Calculated properties

Task: estimate the PBE+D3(BJ) result for ordered Hg₀.₄Zn₀.₆S₀.₈Se₀.₂(11-20) surface [R3m] (film thickness 7.9 Å).
Answer: ionization energy 5.9 eV

Q: What does PBEsol give for a freestanding sheet of ordered GaTe₀.₅Se₀.₅?
A: The lattice constant a is 3.902 Å, the mean distance to the nearest neighbour is 2.496 Å, the height between the outermost atoms is 4.872 Å and the mean distance from Ga to its 4 nearest neighbours is 2.531 Å.

Q: What does r2SCAN give for AgPd₂AuSn₂(10-10) surface [P-3m1] (film thickness 8.0 Å) (remark: doubtful: the cells may differ in a second way, such as a distortion that only some of them made, so their differences needn't come from the stated change)?
A: The density of states within about 0.2 eV of the Fermi level is 0.279 states/eV per atom.

Q: What does HSE06 give for the (001) surface of Ge [P43212] (5.3 Å film, hydrogen-capped)?
A: The calculated band gap is 2.5 eV.

Task: estimate the PBEsol result for In₃Al₃SbP₂As₃ [P31m].
Answer: hole mass (harmonic mean over directions) 0.160 m_e, shear modulus (Hill average) 31.40 GPa, Young's modulus (Hill average) 81.01 GPa, highest zone-centre vibration of the computed cell 393.2 cm⁻¹, energy of mixing from InAlPAs and InAlSbAs in the P3m1 structure -9.097 meV/atom and Poisson's ratio (Hill average) 0.290

Q: What does PBE give for Ga₂AlP₂Sb(100) surface [I-4m2] (film thickness 8.1 Å)?
A: The ionization energy is 4.7 eV.

Task: estimate the PW91 result for ScIn3Ga2Al2O12 [R3] (remark: doubtful: it includes the strain energy of another functional's geometry).
Answer: energy of mixing from In2GaAlO6 and Sc2GaAlO6 in the R3 structure 2.488 meV/atom

Q: What does PBE give for thallium tetrachlorozincate [P2₁]?
A: The mean distance from Cl to its nearest neighbour is 2.292 Å.